According to BLYP, Hf$_3$N$_8$Sn$_3$ (R3, No. 146) has an electron effective mass of 0.29 m_0.
At the PBE level, Fe3Rh3AsP2 (Pm) (+1.5% uniaxial strain along [010]) shows an average DOS within approximately ±0.2 eV of the Fermi level of 0.681 states/eV per atom, a spin polarisation in the vicinity of the Fermi level of -75.00 %, a maximum site-projected spin moment of 2.463 μ_B, an E$_{strain}$ of 0.770 meV atom⁻¹ and a longitudinal stress in uniaxial tension (+) or compression (−) of 1.407 GPa.